Computed values

Q: What does TPSS give for hexagonal hafnium diboride?
A: The density of states within about 0.2 eV of the Fermi level is 0.102 states/eV per atom.

Task: estimate the r²SCAN result for Ti3SiB (Cmcm).
Answer: density of states within about 0.2 eV of the Fermi level 0.644 states/eV per atom

Q: What does PET-OMat-S (machine-learned potential) give for CaLaGaSn (Amm2) (remark: without LO-TO splitting)?
A: The top optical phonon is 168 cm-1.

Q: What does r²SCAN give for NZr6 (P-31m) (uniaxial strain ε = +1% along [11-20])?
A: The density of states within about 0.2 eV of the Fermi level is 0.767 states/eV per atom, the energy relative to the unstrained cell is 0.949 meV/atom and the uniaxial stress, positive in tension is 1.515 GPa.

Q: What does r²SCAN give for Al3NiPd2Zr3 (P-62m)?
A: The lattice constant a is 7.082 Å, the lattice constant c is 3.537 Å, the density is 6.768 g/cm³, the mean distance to the nearest neighbour is 2.637 Å, the shortest distance from Ni to its first shell of neighbours is 2.464 Å and the longest distance from Ni to its first shell of neighbours is 2.464 Å.

Q: What does GGA-PBEsol give for Al2Ga3P2Sb3 (I-4m2) (lattice fixed to that of Ga3Al2As2Sb3)?
A: The bulk modulus is 50 GPa.

Task: estimate the mBEEF result for Nb2CoAl3 (Cmmm) (remark: doubtful: it includes the strain energy of another functional's geometry).
Answer: energy of formation -0.34 eV/atom

Task: estimate the PBEsol+DMFT result for AgNb3 (Pm-3n).
Answer: largest lasting moment of a d shell in the paramagnet 0.208 μB, largest instantaneous moment of a d shell 1.766 μB and mass enhancement of the quasiparticles 1.182

Task: estimate the DD-r2SCANH result for Cl2H8HgN4 (C2/m) (lattice fixed to that of ZnN4H8Cl2).
Answer: onset of strong absorption (10 per μm) 6.981 eV, reflectance at 589 nm 7.490 %, refractive index at 589 nm 1.754, extinction coefficient at 589 nm 0.000, refractive index at 193 nm 2.074 and extinction coefficient at 193 nm 0.052

Task: estimate the GGA-PBEsol result for Al3InN2P2 (Cmm2) (lattice fixed to that of InAl3N2As2).
Answer: reflectance at 589 nm 15.35 %, refractive index at 589 nm 2.170, extinction coefficient at 589 nm 0.453, refractive index at 193 nm 1.803 and extinction coefficient at 193 nm 2.284

Q: What does GGA-PBEsol give for Ni3Pd (Imm2) (spin-unpolarized)?
A: The lattice constant a is 2.591 Å, the lattice constant b is 8.283 Å, the lattice constant c is 4.297 Å, the density is 10.17 g/cm³ and the mean distance to the nearest neighbour is 2.472 Å.

Task: estimate the GGA-PBEsol result for CdHgZn2S4 (Fmm2).
Answer: calculated band gap 0.92 eV